We ran PBE+D3(BJ) on a freestanding sheet of InTe (indium telluride) in P-6m2 (2L) and found that its hole conductivity effective mass (directional harmonic mean) is 1.319 m₀.
When Na2H8AsPO10 in Pm is calculated with DFT-PBEsol (remark: doubtful), the hole conductivity effective mass (directional harmonic mean) is 9.114 m₀.
When a freestanding sheet of CdCl2 (cadmium chloride) in R-3m (3L) is calculated with DFT (LDA) (remark: doubtful), the hole conductivity effective mass (directional harmonic mean) is 1.046 m₀.
When Hf2TiSi3C6 in P31m is calculated with DFT-PBE, the hole conductivity effective mass (directional harmonic mean) is 0.889 m₀, the G_VRH is 69.66 GPa, the E_Hill is 183.6 GPa, the frequency of the highest optical mode at Γ in the computed cell is 772.4 1/cm, the enthalpy of mixing ΔH_mix from the P3m1 end members HfSiC2 and TiSiC2 is -5.028 meV/atom and the ν_H is 0.318.
We ran WC on Mg2SnSiN4 in I-4 and found that its hole conductivity effective mass (directional harmonic mean) is 1.074 m₀.
We ran r2SCAN+D3(BJ)-ATM on H16As3PF4 in Cm (remark: doubtful) and found that its hole conductivity effective mass (directional harmonic mean) is 4.493 m₀.
We ran GLLB-SC on Be2Zn3SeSTe3 in Pm and found that its hole conductivity effective mass (directional harmonic mean) is 0.308 m₀.
When NaBiSSe in Pmn21 is calculated with DFT-PBE (remark: doubtful), the hole conductivity effective mass (directional harmonic mean) is 0.617 m₀.
We ran GLLB-SC on SnPtSSe3 in C2/m and found that its hole conductivity effective mass (directional harmonic mean) is 0.343 m₀.
We ran DFT-PBEsol on TeSeO6 in P21/c (remark: doubtful) and found that its hole conductivity effective mass (directional harmonic mean) is 1.820 m₀.
We ran PBE+D3 on In2Ga2AlAs3P2 in Cm and found that its hole conductivity effective mass (directional harmonic mean) is 0.116 m₀.
When Ge2Se3S in P1 is calculated with DFT-PBEsol, the hole conductivity effective mass (directional harmonic mean) is 2.747 m₀.